DFT results

| Formula | System | Method | Perpendicular height of magnesium measured from the outermost atoms of the clean surface [Å] | off-centre displacement of the magnesium atom [Å] | Minimum Mg–Si interatomic distance [Å] | Minimum Mg–Sc interatomic distance [Å] | QTAIM charge of Mg [e] | Maximum host-atom displacement Δr_max [Å] |
|---|---|---|---|---|---|---|---|---|
| Mg substituting for one Si atom at a depth of 2.1 Å in Sc-terminated ScSi(010) | axes c < a < b | rev-vdW-DF2 | -2.08 | 0.01 | 2.61 | 2.85 | 0.31 | 0.15 |